Compound  Space group  Theory  Volume [Å³/atom]
TiVGeC  P-3m1  r2SCAN  12